First-principles data

At the TASK level, V_O with added N near the a-Al<sub>2</sub>O<sub>3</sub>/a-InGaZn<sub>4</sub>O<sub>7</sub> interface (0.2 angstroms inside the Al<sub>2</sub>O<sub>3</sub> (amorphous) from interface 1) (remark: one site in one model; shallow levels aren't counted; the defect moves or rebonds away from this site; includes a wider rearrangement of the stack; a charge that is stable in HSE06 wasn't tried in r2SCAN) shows a most stable defect charge state with the Fermi energy at the amorphous InGaZn<sub>4</sub>O<sub>7</sub> valence-band edge of 4 e.